First-principles data

1. 1L-GeS in the SnS-type phase, at +1% biaxial strain, in a form with the polar displacement turned along the zigzag axis, on the polar form's lattice: DFT-LDA (remark: not checked against measurements) ΔE vs. the polar structure 86.95 meV per 4-atom cell